ZnTa2O6 (Imm2, No. 44), 300 K; r²SCAN; 50% thermal conductivity accumulation frequency 67 1/cm; 90% thermal conductivity accumulation frequency 224 1/cm
CsCl-type CsBr, 300 K; r2SCAN+rVV10; 50% thermal conductivity accumulation frequency 36 1/cm; 90% thermal conductivity accumulation frequency 66 1/cm
MgRu2O6 (P-31m), at 300 K; r²SCAN; 50% thermal conductivity accumulation frequency 84 1/cm; 90% thermal conductivity accumulation frequency 231 1/cm
spinel CdSc2Se4, 600 K; r2SCAN+rVV10; 50% thermal conductivity accumulation frequency 31 1/cm; 90% thermal conductivity accumulation frequency 106 1/cm